| Formula | Symmetry | Case | Method | Result |
|---|---|---|---|---|
| Mg₅RhCu₄ | P4/mmm | Ag on the Mg site (site 2 of 3), 1 in 20 | optB86b-vdW | DOS near EF (about ±0.4 eV) 0.313 states/eV per atom |
| Mg₆CuGa₂ | P-62m | - | HSE06 hybrid DFT | DOS near EF (about ±0.4 eV) 0.312 states/eV per atom |
| hexagonal ZrPt₃ | - | Ta on the Zr site (site 2 of 2), 1 in 8 | TM | DOS near EF (about ±0.4 eV) 0.262 states/eV per atom |
| La₂PdZnAs₂O₂ | P-4m2 | neutral vacant O site (site 2 of 2), 32-atom cell | BEEF-vdW | DOS near EF (about ±0.4 eV) 0.394 states/eV per atom |
| HfIrGa₅ | P4/mmm | Ge on the Ga site (12-fold site), 20% Ge | SCAN+rVV10 | DOS near EF (about ±0.4 eV) 0.331 states/eV per atom |
| Ti₅Se₄ | I4/m | Li on the Ti site (12-fold site), 10% Li | optB86b-vdW | DOS near EF (about ±0.4 eV) 0.750 states/eV per atom |
| SnSi₃ | P3m1 | neutral Si self-interstitial, 48-atom cell | DFT (PBEsol) | DOS near EF (about ±0.4 eV) 0.136 states/eV per atom |
| AgCu4Zn8 | C2/m | neutral Ag-on-Cu antisite, 26-atom cell | r2SCAN meta-GGA | DOS near EF (about ±0.4 eV) 0.197 states/eV per atom |
| Ag₆NiF₈ | R-3 | neutral He interstitial defect, 30-atom cell | OFR2 | DOS near EF (about ±0.4 eV) 0.333 states/eV per atom; spin polarization near the Fermi level -36.19 %; total spin moment per cell 4.014 μ_B; maximum local spin moment 1.661 μ_B |
| TaIr₄Al₅ | P4/mmm | In on the Al site (site 2 of 3), 1 in 20 | MS-B86bl | DOS near EF (about ±0.4 eV) 0.271 states/eV per atom |
| Sr₃Pt₄Al₄ | I-42m | Ge on the Al site, 1 in 12 | HSE06 hybrid DFT | DOS near EF (about ±0.4 eV) 0.329 states/eV per atom |
| RuPt2Ni2Al5 | P4mm | - | SCAN | DOS near EF (about ±0.4 eV) 0.374 states/eV per atom |